Computed values

Within HSE06, the (0 0 1) surface plane of YLaGe3 (Cmcm) (8.0 Å thick layer) is found to have a calculated bandgap energy of 0.00 eV.
CaLa2Ni4Ga2 (C2/m) was studied in BEEF-vdW, where its calculated bandgap energy equals 0.00 eV.
The (10-10) surface of Cs3F2Cl (P-3m1) (7.6 Å film) was studied in HISS, where its calculated bandgap energy equals 6.22 eV.
The (1 0 0) surface plane of Zn2Cd3Se2Te3 (Imm2) (6.5 Å thick layer) was studied in r2SCAN+rVV10, where its calculated bandgap energy equals 1.66 eV.
Within r²SCAN, the (1 1 0) surface plane of AgPd2W (P4/mmm) (7.9 Å thick layer) is found to have a calculated bandgap energy of 0.00 eV.
SrLaGe4 (I-4m2) was studied in PBEsol, where its calculated bandgap energy equals 0.00 eV.
Within LDA, ZnPt4Hf2Mg (R-3m) is found to have a calculated bandgap energy of 0.00 eV.
The (1 0 0) surface plane of Cd3S2Te (Imm2) (8.5 Å thick layer) was studied in HSE06, where its calculated bandgap energy equals 2.47 eV.